Computed values

In₂S₂Te (space group #139) by PET-MAD-S 1.6 (machine-learned potential) (remark: without LO-TO splitting) => top zone-centre optical mode 260 cm^-1
TiNbO4 (space group P21) by MACE-MPA-0 (machine-learned potential) (remark: without LO-TO splitting) => top zone-centre optical mode 546 cm^-1